| Crystal | Symmetry | Case | Theory | Result |
|---|---|---|---|---|
| double perovskite Nd2MgIrO6 | - | 193Ir Mössbauer parameters | r²SCAN | Ir quadrupole splitting -4.51 mm/s; iridium electric field gradient (V_zz) -29.1 ×10²¹ V/m²; η_Q(Ir) 0.18 |
| HfZr2NiAu2Al3 | Amm2 | 197Au Mössbauer parameters | r²SCAN | Au quadrupole splitting -1.86 mm/s; gold electric field gradient (V_zz) -17.4 ×10²¹ V/m²; η_Q(Au) 0.20 |
| Sr6IrIn2 | P2_1/c | 193Ir Mössbauer parameters | r²SCAN | Ir quadrupole splitting 0.90 mm/s; iridium electric field gradient (V_zz) 5.40 ×10²¹ V/m²; η_Q(Ir) 0.69 |
| YAuSb | P3m1 | 197Au Mössbauer parameters | r2SCAN+rVV10 | Au quadrupole splitting 1.17 mm/s; gold electric field gradient (V_zz) 11.1 ×10²¹ V/m²; η_Q(Au) 0.00 |
| NaAu(NO3)4 | P21/c | 197Au Mössbauer spectrum | r²SCAN | Au quadrupole splitting 0.88 mm/s; gold electric field gradient (V_zz) 8.11 ×10²¹ V/m²; η_Q(Au) 0.36 |
| IrAl4Ge | I41/amd | 193Ir Mössbauer spectrum | r²SCAN | Ir quadrupole splitting -0.14 mm/s |
| SrRhIrB2 | I-4m2 | 193Ir Mössbauer parameters | r²SCAN | Ir quadrupole splitting 4.98 mm/s; iridium electric field gradient (V_zz) 32.3 ×10²¹ V/m²; η_Q(Ir) 0.00 |
| Y2AuIn | P4/mmm | 197Au Mössbauer parameters | r²SCAN | Au quadrupole splitting 0.54 mm/s; gold electric field gradient (V_zz) 5.07 ×10²¹ V/m²; η_Q(Au) 0.00 |